Calculated properties

Calculations on the reaction 1/2 [RhCl(CO)2]2(g) + O2(g) → Rh(s) + 2 CO2(g) + 1/2 Cl2(g) with rev-vdW-DF2 (remark: this method missed its lab check, putting depositions too far uphill) yield an electronic reaction energy ΔEr of -3.93 eV, a reaction free energy at 200 °C with each gas at 1 bar of -4.35 eV, a reaction free energy at 300 °C with each gas at 1 bar of -4.44 eV and a reaction free energy at 400 °C with each gas at 1 bar of -4.53 eV.

Calculations on the reaction Ru(CH2CHCHCH2)(CO)3(g) + 4 (CH3)2NNH2(g) → Ru(s) + 4 CH3NCH2(g) + 4 HCN(g) + 3 CO(g) + 7 H2(g) with optB88-vdW//rev-vdW-DF2 (remark: this method missed its lab check, putting depositions too far uphill) yield an electronic reaction energy ΔEr of 9.05 eV, a reaction free energy at 200 °C with each gas at 1 bar of -2.02 eV, a reaction free energy at 300 °C with each gas at 1 bar of -3.88 eV and a reaction free energy at 400 °C with each gas at 1 bar of -5.76 eV.

Calculations on the reaction IrF6(g) + (CH3)3CNH2(g) → Ir(s) + CH3CCH(g) + HCN(g) + 6 HF(g) with RPBE//rev-vdW-DF2 (remark: this method missed its lab check, putting depositions too far uphill) yield an electronic reaction energy ΔEr of -1.12 eV, a reaction free energy at 200 °C with each gas at 1 bar of -5.81 eV, a reaction free energy at 300 °C with each gas at 1 bar of -6.70 eV and a reaction free energy at 400 °C with each gas at 1 bar of -7.59 eV.

With r2SCAN+rVV10//rev-vdW-DF2, we obtain for the reaction MoI4(g) → Mo(s) + 4 I(g) (remark: this method missed its lab check, putting depositions too far uphill) an electronic reaction energy ΔEr of 5.72 eV, a reaction free energy at 200 °C with each gas at 1 bar of 4.37 eV, a reaction free energy at 300 °C with each gas at 1 bar of 4.09 eV and a reaction free energy at 400 °C with each gas at 1 bar of 3.80 eV.